[PBEsol ΔSCF on r²SCAN geometries] diamond-cubic Ge (Fd-3m), Ga on Ge's site next to interstitial O, at the measured lattice, charge -1, atom: Ga with 4 Ge at 2.41 to 2.43 Å, part of the defect (remark: such values missed their lab check, which had only other elements; one k-point can split like atoms by about 0.3 eV): Ga 2p core-level binding energy shift relative to substitutional Ga on the Ge site in charge state -1 = 0.02 eV
[HSE06 ΔSCF on r²SCAN geometries] amorphous Ga2O3, Ga atom (neighbours O at 1.80, 1.83, 1.83 and 1.86 Å; nearest metal Ga at 3.00 Å), defect-free, quenched sample 8 (remark: not checked against measurements; a learned potential made the glass): Ga 2p BE shift vs. mean Ga BE of the defect-free film = 0.11 eV
[r²SCAN ΔSCF on HSE06 geometries] amorphous HfO2 on amorphous InGaZnO4, Ga atom (bonded to 5 O at 1.85 to 2.09 Å; 2.2 Å from the defect's centre; 3.2 Å into the amorphous InGaZnO4 from the interface) at interstitial H (charge +1; 1.0 Å into the amorphous InGaZnO4 from the interface) in a stack (remark: atoms' shifts narrowly missed their lab check; one small model of the interface): Ga 2p chemical shift relative to the same atom in the absence of the defect = 0.68 eV
[r²SCAN ΔSCF] wurtzite GaN (P63mc), P on N's site next to interstitial Li, charge +1, atom: Ga with 3 N at 1.88 to 1.99 Å, 1 P at 2.22 Å and 1 Li at 2.34 Å, 2.2 Å from the defect (remark: such values missed their lab check, which had only other elements): E_B(Ga 2p) − E_B(Ga 2p, perfect crystal) = 0.51 eV, initial-state component of the gallium 2p XPS chemical shift, referenced to the defect-free host = 0.79 eV, core-hole screening component of the gallium 2p XPS chemical shift vs. the defect-free crystal = -0.28 eV
[HSE06 ΔSCF] GaN(0001)–Al2O3 interface structure, Ga atom (bonded to 4 N at 1.85 to 1.98 Å; 3.1 Å from the defect's centre; 4.2 Å into the GaN from the interface at the N face (000-1) of GaN) at a Ga vacancy (charge -2; spin moment 1 μB; 4.2 Å into the GaN from the interface at the N face (000-1) of GaN) in a stack (remark: atoms' shifts narrowly missed their lab check; one small model of the interface; the glass has partly ordered; the mean of any spin-split line): Ga 2p chemical shift relative to the same atom in the absence of the defect = -1.12 eV
[PBEsol ΔSCF on HSE06 geometries] amorphous Al2O3 film on amorphous In3GaZn2O8, Ga atom (bonded to 3 O at 1.78 to 1.81 Å and 1 F at 1.90 Å; bonded to the added F; 0.9 Å into the amorphous In3GaZn2O8 from the interface) at an O vacancy with added F (charge +1; 1.2 Å into the amorphous In3GaZn2O8 from the interface) in a stack (remark: atoms' shifts narrowly missed their lab check; one small model of the interface): Ga 2p chemical shift relative to the same atom in the absence of the defect = 0.79 eV, initial-state Ga 2p binding energy shift relative to the same atom in the defect-free structure = 0.66 eV, final-state (screening) contribution to the Ga 2p binding energy shift relative to the same atom in the defect-free structure = 0.13 eV
[r²SCAN ΔSCF] amorphous phase of In-Ga-Zn-O with 10:1:1 cation stoichiometry, Ga atom (neighbours O at 1.80, 1.82, 1.87 and 1.87 Å; nearest metal Zn at 3.03 Å), defect-free, melt-quenched sample 6 (remark: not checked against measurements; a learned potential made the glass): Ga 2p BE shift vs. mean Ga BE of the defect-free film = -0.23 eV
[r²SCAN ΔSCF] amorphous Ga-Zn mixed oxide with a molar Ga-to-Zn ratio of 2:1, Ga atom (with a share of the trapped electrons; neighbours O at 1.88, 1.94, 2.11 and 2.24 Å; nearest metal Ga at 2.46 Å; 1.87 Å from the defect) at an O vacancy (charge 0; the missing O was bonded to 3 Ga; nearest metals Ga at 1.5 Å, Ga at 1.9 Å, Ga at 2.2 Å, Ga at 3.1 Å and Zn at 3.4 Å) (remark: not checked against measurements; a learned potential made the glass; includes a lasting rearrangement of the glass): Ga 2p BE shift vs. mean Ga BE of the defect-free film = -0.41 eV
[LAK ΔSCF on r²SCAN geometries] amorphous Ga-Zn oxide (Ga:Zn = 5:1), Ga atom (with a share of the trapped electrons; neighbours O at 1.84, 1.90 and 1.96 Å; nearest metal Ga at 2.39 Å; 1.56 Å from the defect) at an O vacancy (charge 0; the missing O was bonded to 3 Ga; nearest metals Ga at 1.5 Å, Ga at 1.6 Å, Ga at 2.8 Å, Ga at 3.1 Å and Ga at 3.7 Å) (remark: not checked against measurements; a learned potential made the glass): Ga 2p BE shift vs. mean Ga BE of the defect-free film = -0.20 eV
[HSE06 ΔSCF on r²SCAN geometries] amorphous phase of In-Ga-Zn-O with 3:2:1 cation stoichiometry, Ga atom (neighbours O at 1.81, 1.83, 1.87 and 1.99 Å; nearest metal In at 3.04 Å), defect-free, melt-quenched sample 3 (remark: not checked against measurements; a learned potential made the glass): Ga 2p BE shift vs. mean Ga BE of the defect-free film = 0.31 eV
[r²SCAN ΔSCF] amorphous In-Ga-Zn oxide (In:Ga:Zn = 2:3:1), Ga atom (neighbours O at 1.89, 1.91, 1.94, 2.00 and 2.01 Å; nearest metal In at 3.11 Å), defect-free, quenched sample 6 (remark: not checked against measurements; a learned potential made the glass): Ga 2p BE shift vs. mean Ga BE of the defect-free film = -0.13 eV
[r²SCAN ΔSCF] zincblende gallium monophosphide, nearest-neighbor Zn_Ga–Te_P pair, charge 0, atom: Ga with 3 P at 2.34 Å and 1 Te at 2.61 Å, 2.6 Å from the defect (remark: such values missed their lab check, which had only other elements; one k-point can split like atoms by about 0.3 eV): E_B(Ga 2p) − E_B(Ga 2p, perfect crystal) = 0.21 eV, initial-state component of the gallium 2p XPS chemical shift, referenced to the defect-free host = 0.24 eV, core-hole screening component of the gallium 2p XPS chemical shift vs. the defect-free crystal = -0.03 eV
[HSE06 ΔSCF on r²SCAN geometries] amorphous phase of In-Ga-Zn-O with 1:3:2 cation stoichiometry, Ga atom (with a share of the trapped electrons; neighbours O at 1.89, 1.89 and 1.94 Å; nearest metal Ga at 2.39 Å; 2.52 Å from the defect) at an O vacancy (charge 0; the missing O was bonded to 3 Ga; nearest metals Ga at 1.6 Å, Ga at 2.5 Å, Zn at 2.6 Å, Ga at 2.6 Å and Ga at 3.3 Å) (remark: not checked against measurements; a learned potential made the glass): Ga 2p BE shift vs. mean Ga BE of the defect-free film = -0.11 eV
[LAK ΔSCF on r²SCAN geometries] amorphous In-Ga mixed oxide with a molar In-to-Ga ratio of 1:2, Ga atom (neighbours O at 1.78, 1.82 and 1.88 Å; H at 1.67 Å; nearest metal Ga at 2.93 Å; 1.67 Å from the defect) at an O vacancy holding one H (charge +1; as H on metal; the missing O was bonded to 2 Ga; nearest metals Ga at 1.8 Å, Ga at 2.0 Å, Ga at 2.7 Å, In at 3.3 Å and In at 3.6 Å) (remark: not checked against measurements; a learned potential made the glass; without the cell's charged background, about 0.2 eV higher per unit of positive charge): Ga 2p BE shift vs. mean Ga BE of the defect-free film = 0.44 eV
[PBEsol ΔSCF on HSE06 geometries] SiO2 on the polar faces of GaN, Ga atom (bonded to 1 O at 1.89 Å and 3 N at 1.91 to 2.00 Å; bonded to the added O; 1.3 Å into the GaN from the interface at the N face (000-1) of GaN) at an N dangling bond (backed by three Ga) with O in place of the N (charge 0; 1.0 Å into the GaN from the interface at the N face (000-1) of GaN) in a stack (remark: atoms' shifts narrowly missed their lab check; one small model of the interface): Ga 2p core-level shift (CLS) from the mean binding energy inside the GaN in the absence of the defect = 0.60 eV, Ga 2p core-level shift in the initial-state approximation, relative to the average for atoms inside the GaN in the absence of the defect = 0.33 eV, Ga 2p core-level shift due to final-state screening, measured from the interior average of the GaN with the defect absent = 0.27 eV
[r²SCAN ΔSCF] amorphous In-Ga mixed oxide with a molar In-to-Ga ratio of 1:5, Ga atom (neighbours O at 1.81, 1.84, 1.85 and 1.88 Å; nearest metal Ga at 2.99 Å; 2.52 Å from the defect) at interstitial H (charge +1; as a hydroxyl; nearest metals Ga at 2.3 Å, Ga at 2.5 Å, Ga at 2.7 Å, In at 2.9 Å and In at 3.1 Å) (remark: not checked against measurements; a learned potential made the glass; without the cell's charged background, about 0.2 eV higher per unit of positive charge): Ga 2p BE shift vs. mean Ga BE of the defect-free film = -0.03 eV
[r²SCAN ΔSCF] amorphous In-Ga oxide (In:Ga = 1:1), metal atom (of those within 4 Å) whose 1s level changes most at interstitial H (charge +1) (remark: not checked against measurements; a learned potential made the glass; without the cell's charged background, about 0.2 eV higher per unit of positive charge; some sites include a lasting rearrangement of the glass): average Ga 2p binding energy shift for 13 sites occupied by Ga, with respect to the Ga average in the defect-free film = 0.30 eV, Ga 2p BE shift vs. the defect-free film's Ga mean (lowest of 13 Ga sites) = -0.19 eV, Ga 2p core-level binding energy shift relative to the Ga average in the defect-free film (maximum over 13 sites where the atom is Ga) = 0.72 eV, Ga 2p XPS binding-energy shift from the element's average in the defect-free film (mean over the 8 sites 4-fold coordinated by O) = 0.42 eV, Ga 2p XPS binding-energy shift from the element's average in the defect-free film (mean over the 5 sites 5-fold coordinated by O) = 0.12 eV, average In 3d binding energy shift for 19 sites occupied by In, with respect to the In average in the defect-free film = 0.30 eV
[PBEsol ΔSCF on r²SCAN geometries] α-Al2O3 (R-3c), Ga on Al's site next to Ge on Al's site, charge +1, atom: Ga with 6 O at 1.87 to 2.10 Å, part of the defect (remark: such values missed their lab check, which had only other elements): Ga 2p core-level binding energy shift relative to substitutional Ga on the Al site in charge state 0 = 0.57 eV
[LAK ΔSCF on r²SCAN geometries] amorphous Ga-Zn mixed oxide with a molar Ga-to-Zn ratio of 1:1, metal atom (of those within 4 Å) whose 1s level changes most at an O vacancy (charge +2) (remark: not checked against measurements; a learned potential made the glass; without the cell's charged background, about 0.2 eV higher per unit of positive charge; some sites include a lasting rearrangement of the glass): average Ga 2p binding energy shift for 9 sites occupied by Ga, with respect to the Ga average in the defect-free film = 0.81 eV, Ga 2p BE shift vs. the defect-free film's Ga mean (lowest of 9 Ga sites) = 0.43 eV, Ga 2p core-level binding energy shift relative to the Ga average in the defect-free film (maximum over 9 sites where the atom is Ga) = 1.14 eV
[HSE06 ΔSCF on r²SCAN geometries] amorphous phase of In-Ga-Zn-O with 1:4:1 cation stoichiometry, Ga atom (with a share of the trapped electrons; neighbours O at 1.92, 1.93, 2.11 and 2.11 Å; nearest metal Ga at 2.48 Å; 2.54 Å from the defect) at an O vacancy holding one H (charge -1; as H on metal; the missing O was bonded to 1 In and 3 Ga; nearest metals Ga at 1.8 Å, Ga at 2.0 Å, In at 2.5 Å, Ga at 2.5 Å and Ga at 3.1 Å) (remark: not checked against measurements; a learned potential made the glass; metals trap two of the electrons, and in HSE06 such forms are almost never as stable as charge +1; without the cell's charged background, about 0.2 eV higher per unit of positive charge): Ga 2p BE shift vs. mean Ga BE of the defect-free film = -0.73 eV
[LAK ΔSCF on r²SCAN geometries] amorphous phase of In-Ga-Zn-O with 3:1:1 cation stoichiometry, Ga atom (with a share of the trapped electrons; neighbours O at 1.90, 1.91, 2.09 and 2.21 Å; nearest metal In at 2.65 Å; 1.59 Å from the defect) at an O vacancy (charge 0; the missing O was bonded to 1 In and 2 Ga; nearest metals In at 1.5 Å, Ga at 1.6 Å, Ga at 2.4 Å, Zn at 2.7 Å and In at 3.4 Å) (remark: not checked against measurements; a learned potential made the glass): Ga 2p BE shift vs. mean Ga BE of the defect-free film = 0.12 eV
[HSE06 ΔSCF] amorphous SiO2 film on amorphous InGaZnO4, Ga atom (bonded to 4 O at 1.84 to 1.97 Å; 2.0 Å from the defect's centre; 2.4 Å into the amorphous InGaZnO4 from the interface) at an O vacancy (charge +2; 2.2 Å into the amorphous InGaZnO4 from the interface) in a stack (remark: atoms' shifts narrowly missed their lab check; one small model of the interface; includes a wider rearrangement of the stack; an unsure alignment; the defect has rebonded away from its first site): Ga 2p chemical shift from the average binding energy in the bulk-like region of the amorphous InGaZnO4 in the absence of the defect = 0.29 eV
[r²SCAN ΔSCF] amorphous In-Ga-Zn oxide (In:Ga:Zn = 1:2:1), Ga atom (neighbours O at 1.84, 1.89 and 1.91 Å; H at 1.55 Å; nearest metal Zn at 2.95 Å; 1.55 Å from the defect) at an O vacancy holding one H (charge +1; as H on metal; the missing O was bonded to 1 In and 2 Ga; nearest metals Ga at 1.8 Å, Ga at 2.2 Å, In at 3.3 Å, In at 3.4 Å and Ga at 3.5 Å) (remark: not checked against measurements; a learned potential made the glass; without the cell's charged background, about 0.2 eV higher per unit of positive charge): Ga 2p BE shift vs. mean Ga BE of the defect-free film = -0.12 eV
[PBEsol ΔSCF on r²SCAN geometries] ZB GaAs, substitutional technetium on the gallium site, charge 0, atom: Ga with 4 As at 2.45 to 2.47 Å, 4.0 Å from the defect (remark: such values missed their lab check, which had only other elements; one k-point can split like atoms by about 0.3 eV): E_B(Ga 2p) − E_B(Ga 2p, perfect crystal) = -0.12 eV